Simulation summary

[HSE06 on r2SCAN geometries] amorphous InGaZnO4 of low density (5.24 g/cm³), Ga atom (bonded to 5 O at 1.87 to 2.05 Å), defect-free, quenched sample 6 (remark: such values missed their lab check; a learned potential made the glass): nuclear quadrupole coupling constant C_Q of ⁷¹Ga = -8.6 MHz